Calculated properties

r2SCAN gives AlN (P63mc) (wurtzite structure, in shear on (10-11) along [-12-10], other stresses relaxed) a length of the most stretched Al–N bond at 17.5% shear strain of 1.941 angstrom, a length of the most stretched Al–N bond at 21% shear strain of 1.952 angstrom, a length of the most stretched Al–N bond at 24.5% shear strain of 1.959 angstrom, a length of the most stretched Al–N bond at 26.2% shear strain of 1.961 angstrom and a length of the most stretched Al–N bond at 28% shear strain of 1.957 angstrom.